DFT results

LAK on r2SCAN geometries gives an O atom (bonded to 2 Ga and 1 Zn; 2.87 Å from the defect) at an O vacancy (charge +2; the missing O was bonded to 2 In and 1 Ga; nearest metals Ga at 2.0 Å, In at 2.0 Å, In at 2.9 Å, In at 3.4 Å and Ga at 3.5 Å) in amorphous multicomponent oxide with In, Ga and Zn cations in a mole ratio of 1:2:1 (remark: such values missed their lab check; a learned potential made the glass; includes a lasting rearrangement of the glass) a C_Q (e²qQ/h) of ¹⁷O of 4.69 MHz.
PBEsol + Boltzmann transport with a constant mean free path predicts that AlB2-type TiB2 (r²SCAN geometry) (remark: the same calculation in r2SCAN missed its lab check) has an ordinary RH (B ∥ a, B → 0, 295 K) of -23.2 ×10⁻¹⁰ m³/C, a low-field ordinary RH (295 K, H ∥ c) of -15.2 ×10⁻¹⁰ m³/C and an ordinary ⟨RH⟩ (295 K, B → 0, orientation average) of -20.5 ×10⁻¹⁰ m³/C.
r2SCAN on r2SCAN+rVV10 geometries predicts that a free-standing (111) film of 5 cation layers cut from monoclinic (P21/c) HfO2 (with 4 H2O taken up on each face per 49 Å² cell) (remark: not checked against measurements; sensitive to the arrangement of H) has an unsigned vacuum potential jump ΔV_vac between opposite faces of 0.00 eV.
LAK on r2SCAN geometries gives an O atom (bonded to 4 In; 3.73 Å from the defect) at interstitial H (charge -1; as a hydroxyl; nearest metals In at 2.6 Å, In at 2.7 Å, In at 2.7 Å, In at 3.2 Å and In at 3.2 Å) in amorphous In2O3 (remark: such values missed their lab check; a learned potential made the glass; it may ionize in a larger cell; metals trap two of the electrons, and in HSE06 such forms are almost never as stable as charge +1; includes a lasting rearrangement of the glass) a C_Q (e²qQ/h) of ¹⁷O of 1.40 MHz.